TiP-type HfP (P63/mmc): theory against experiment

### Lattice constant c
| source | value | notes |
|---|---|---|
| r2SCAN | 12.35 Å | calculated |
| PBEsol | 12.3 Å | calculated |
| measured | 12.37 Å | hexagonal |
| measured | 12.38 Å | TiAs type, 298 K |

### Lattice constant a
| source | value | notes |
|---|---|---|
| PBEsol | 3.627 Å | calculated |
| r2SCAN | 3.665 Å | calculated |
| measured | 3.65 Å | TiAs type, 298 K |
| measured | 3.651 Å | hexagonal |

### Density
| source | value | notes |
|---|---|---|
| PBEsol | 9.867 g/cm³ | calculated |
| r2SCAN | 9.68 g/cm³ | calculated |
| measured | 9.78 g/cm³ | X-ray |
| measured | 9.742 g/cm³ | X-ray |